## BaSrScSbO6 [F-43m, no. 216]
DFT (LDA) results
remark: doubtful: the cell and its end members may not have kept one structure
enthalpy of mixing ΔH_mix from the Fm-3m end members Ba2ScSbO6 and Sr2ScSbO6: 4.034 meV per atom